## ordered Ba0.5Sr0.5Au2AgZn2 (space group C2/m)
r²SCAN+D3(BJ) results
V/N: 20.9 Å³/atom